Simulation summary

Formula & Space group & Theory & Calculated smallest direct gap [eV] \\
\hline
Ga3P2As & P3m1 & HSE06@PBE & 2.105 \\